First-principles data

Crystal & Space group & System & Method & Remark & Result & measured \\
\hline
cubic FeGe$_{2}$TaO$_{6}$ & #225 & - & r²SCAN & - & theoretical band gap 0.0 eV & - \\
trigonal Ga$_{3}$Al$_{3}$As$_{2}$PSb$_{3}$ (10-10) & #157 & thickness t = 12.5 Å & PBE+D3 & - & electron affinity 4.0 eV & - \\
tetragonal Zn$_{2}$CdSb$_{2}$P$_{4}$ & #111 & - & SevenNet-0 (machine-learned potential) & doubtful: the cell and its end members may not have kept one structure & energy of mixing from Zn3Sb2P4 and Cd3Sb2P4 in the P-43m structure -9.227 meV/atom & - \\
zincblende GaN (110) & - & thickness t = 6.4 Å & GGA-PBE & - & theoretical smallest direct gap 1.877 eV & bulk GaN (zincblende, F-43m): band gap 3.23 eV (direct, modulated photoreflectance) \\
rhombohedral Bi$_{2}$Te$_{3}$ & #166 & atomically thin sheet, layer number N = 1 & PBE+D3(BJ) & - & ionization potential 5.4 eV & Bi2Te3 (R-3m): ionisation energy 5.3 eV (photoemission threshold) \\
monoclinic CoCu$_{4}$ & #12 & - & GGA-PBEsol & - & density of states within about 0.2 eV of the Fermi level 0.739 states/eV per atom; spin polarisation near the Fermi level -54.14 %; largest spin moment on one atom 1.407 μB & - \\
cubic ordered Zn$_{0.25}$Cd$_{0.75}$Se & #215 & neutral H interstitial ($\mathrm{H_{i}}$), 32-atom supercell & r²SCAN & - & largest shift of a host atom 0.643 Å & - \\
ilmenite-type ZnSnO$_{3}$ & - & - & GGA-PBEsol & - & hole mass (harmonic mean over directions) 2.528 m_e; highest zone-centre vibration of the computed cell 605.7 cm⁻¹ & - \\